amorphous InGaZnO4 (cooled at 270 K/ps), Zn atom (bonded to 3 O; 3.05 Å from the defect) at an O vacancy holding two H (charge +2; as one H on metal and a hydroxyl; the missing O was bonded to 1 In, 1 Ga and 2 Zn; nearest metals Ga at 1.8 Å, Zn at 2.1 Å, In at 2.3 Å, Zn at 2.5 Å and Zn at 3.3 Å) | DFT-r2SCAN (remark: such values missed their lab check; a learned potential made the glass) | ⁶⁷Zn quadrupolar coupling constant C_Q: 47.8 MHz | quadrupolar asymmetry parameter η_Q: 0.49